Task: estimate the r²SCAN result for YLaO3 (space group R32).
Answer: cell volume per atom 16.0 Å3/atom

Q: What does HSE give for Rb3TeO3F3 (space group R3) (using the Cs3TeO3F3 cell parameters)?
A: The computed minimum direct band gap is 4.295 eV.

Q: What does evGW0@r²SCAN give for Zn3SSe2 (space group I-4m2) (ε_biax = +0.8% in the (001) plane)?
A: The computed minimum direct band gap is 2.991 eV.

Q: What does LAK give for Ag3BiS4 (space group C2/m) (remark: doubtful: it includes the strain energy of another functional's geometry)?
A: The E_form is -0.17 eV per atom.

Task: estimate the HSE result for SrSc2O4 (space group Ama2) (ε_biax = +1% in the (010) plane).
Answer: computed band gap Eg 4.93 eV

Q: What does mTASK give for Rb2AuCl (space group R3m)?
A: The computed minimum direct band gap is 5.258 eV.

Task: estimate the PET-OMat-S (machine-learned potential) result for VCr3B2 (space group Fmm2) (+0.8% [001] uniaxial strain).
Answer: cell volume per atom 9.7 Å3/atom

Q: What does SevenNet-0 (machine-learned potential) give for ordered Hg0.2Zn0.8S (space group I-4)?
A: The elastic tensor component C44 is 35.86 GPa, the Poisson's ratio (Voigt–Reuss–Hill average) is 0.324, the polycrystalline longitudinal sound velocity is 4.535 km/s, the polycrystalline transverse sound velocity is 2.315 km/s and the Debye temperature ΘD from the average sound velocity is 277.9 K.